Calculated properties

formula; symmetry; case; method; remark; result
2H-WSe2; P63/mmc; Sb on W's site; r²SCAN+rVV10 with HSE06 band edges; "a charge may not be stable; this method missed its lab check"; "(-2/-1) defect level above the top of the valence band 1.38 eV; (-2/-1) defect level below the bottom of the conduction band 0.12 eV"
V5Si3 (vanadium silicide); I4/mcm, No. 140; r2SCAN structure; LAK; -; "Sharvin conductance per unit area through the (001) plane 0.275 ×10¹⁵ S/m²; Sharvin conductance per unit area through the (100) plane 0.255 ×10¹⁵ S/m²; Sharvin conductance per unit area through the (110) plane 0.267 ×10¹⁵ S/m²; Sharvin conductance per unit area through the (101) plane 0.281 ×10¹⁵ S/m²; Sharvin conductance per unit area through the (111) plane 0.283 ×10¹⁵ S/m²"
NiCp adsorbed on Ni(111); -; -; r²SCAN+rVV10//rev-vdW-DF2; the same calculation in rev-vdW-DF2 missed its lab check; E_form (ref. Ni(s), CH4(g), H2(g)) 5.86 eV
the reactant complex of the gas-phase ligand exchange MoOCl3 + AlH3 → MoH(O)Cl2 + AlH2Cl; -; doublet; r²SCAN-D4//ωB97X-D3(BJ); not checked against measurements; 298 K enthalpy referenced to the isolated reactants -130.5 kJ/mol